Compound  Space group  Method  Remark  Formation energy from the elements [eV atom⁻¹]
tetragonal MgHfPt$_{2}$Sb$_{2}$  #122  optB88-vdW  doubtful: it includes the strain energy of another functional's geometry  -0.8
triclinic ordered Ag$_{2}$HgSnSe$_{1.5}$S$_{2.5}$  #1  SCAN  doubtful: it includes the strain energy of another functional's geometry  -0.3